hydrogen interstitial (H_i) in a-In-Sn-Zn-O with In:Sn:Zn = 1:1:1 (charge +1, as a hydroxyl whose O is bonded to Zn at 1.98 Å, In at 2.16 Å, In at 2.21 Å, with the next O 1.46 Å from H) was studied in DFT-r2SCAN (remark: a learned potential made the glass; this method's wavenumbers just missed their lab check), where its O-H stretching vibration wavenumber without anharmonic correction equals 2464 cm-1, its bond length d(O-H) equals 1.030 Å and its Bader charge of H equals 0.63 e.

Within DFT-r2SCAN, hydrogen interstitial (H_i) in a-In-Ga-Mg-O with In:Ga:Mg = 1:1:1 (charge -1, as a hydroxyl whose O is bonded to Mg at 2.07 Å, Mg at 2.08 Å, In at 2.27 Å, with the next O 1.8 Å from H) (remark: a learned potential made the glass; this method's wavenumbers just missed their lab check) is found to have an O-H stretching vibration wavenumber without anharmonic correction of 3375 cm-1, a bond length d(O-H) of 0.980 Å and a Bader charge of H of 0.58 e.

H interstitial in amorphous In-Sn-O (In:Sn = 5:1) (charge -1, as a hydroxyl whose O is bonded to Sn at 2.10 Å, In at 2.22 Å, In at 2.49 Å, with the next O 1.69 Å from H) was studied in DFT-r2SCAN (remark: a learned potential made the glass; this method's wavenumbers just missed their lab check), where its O-H stretching vibration wavenumber without anharmonic correction equals 3044 cm-1, its bond length d(O-H) equals 0.999 Å and its Bader charge of H equals 0.63 e.

Within DFT-r2SCAN, H interstitial in amorphous In-Ta-O (In:Ta = 5:1) (charge +1, as a hydroxyl whose O is bonded to Ta at 2.08 Å, In at 2.20 Å, with the next O 2.0 Å from H) (remark: a learned potential made the glass; this method's wavenumbers just missed their lab check) is found to have an O-H stretching vibration wavenumber without anharmonic correction of 3561 cm-1, a bond length d(O-H) of 0.975 Å and a Bader charge of H of 0.61 e.